Calculated properties

Q: What does r²SCAN+rVV10 give for the Ba-Rh-Sn compound BaRhSn<sub>4</sub> [Cmcm, No. 63]?
A: The E<sub>f</sub> is -0.55 eV per atom.

Q: What does r²SCANh give for mercury cadmium beryllium oxide (HgCd<sub>8</sub>Be<sub>7</sub>O<sub>16</sub>) [I-4, No. 82]?
A: The calculated SOC-corrected band gap is 1.93 eV, the mass per unit volume is 6.72 g/cm^3 and the E<sub>hull</sub> (compound itself excluded from the hull) is 154 meV atom⁻¹.

Task: estimate the DFT-PBEsol result for the (111) surface of Ni2B [I4/mcm] (no spin).
Answer: electron work function 5.04 eV

Task: estimate the the study of adsorption in HSE06 (starting from r²SCAN+rVV10's structures) result for a (211)-oriented surface of yttrium molybdenum boride (YMoB<sub>4</sub>) [Pbam, No. 55].
Answer: hybrid-DFT (HSE06) adsorption energy for *H -1.56 eV

Task: estimate the DFT (r2SCAN) result for a dilute Sc impurity in hafnium molybdenum carbide (Hf<sub>2</sub>MoC<sub>3</sub>) [P-3m1, No. 164].
Answer: enthalpy of solution of Sc -1.97 eV, Sc dissolution enthalpy under solute-saturated conditions -0.44 eV and lattice volume change per dissolved scandium atom 3.7 Å³

Task: estimate the r²SCAN+rVV10 result for the Li-Tl-Pb compound Li<sub>6</sub>TlPb [R-3m, No. 166].
Answer: total magnetic moment per atom 0.00 μB/atom

Q: What does DFT (r2SCAN) give for calcium bismuth fluoride (Ca<sub>2</sub>BiF<sub>2</sub>) [I4/mmm, No. 139]?
A: The total magnetic moment per atom is 0.00 μB/atom.

Task: estimate the DFT (r2SCAN) result for a (10-12)-oriented surface of Mn-Ir compound MnIr<sub>3</sub> [P6<sub>3</sub>/mmc, No. 194].
Answer: γ<sub>surf</sub> 2.61 J/m2

Task: estimate the HSEsol result for Ag8Ga7AlTe8S8 [P1].
Answer: cell volume per atom 25.0 Å³/atom

Q: What does DFT (r2SCAN) give for Pb16FeZr15O48 [P1]?
A: The bulk modulus is 86 GPa.

Task: estimate the DFT (r2SCAN) result for κ-Mo<sub>4</sub>Hf<sub>9</sub>Ge.
Answer: total magnetic moment per atom 0.00 μB/atom

Task: estimate the hybrid DFT (HSE06) result for davidlloydite (Zn<sub>3</sub>(AsO<sub>4</sub>)<sub>2</sub>·4H<sub>2</sub>O).
Answer: cell volume per atom 10.0 Å³/atom